Computed values

With rev-vdW-DF2, we obtain for Ru(CO)5 adsorbed on Al-terminated RuAl(100) precovered with 14.9 Al per nm² (1.61 nm² cell) (remark: an adsorbed state may be short-lived; the layer is metastable) a d_min(Ru–Al), adsorbate Ru to surface Al of 2.51 Å, a d_min(C–Al), adsorbate C to surface Al of 2.04 Å, a d_min(O–Al), adsorbate O to surface Al of 1.83 Å, a longest ruthenium-carbon bond length in the adsorbate of 2.30 Å and a longest carbon-oxygen bond length in the adsorbate of 1.50 Å.